First-principles data

[r²SCAN] Ag2InF5 in Cmcm: density of states effective mass for electrons = 0.53 m_0, effective density of states for electrons at T = 300 K = 9.5e+18 cm^-3, energy separation to the next conduction band = 1.16 eV, m_h* = 4.5 m_0, hole density-of-states effective mass = 9.7 m_0, N_v at 300 K = 7.6e+20 cm^-3
[r²SCAN] CuGaRhO4 in P4122: copper site moment = 0.55 μ_B, rhodium site moment = 0.16 μ_B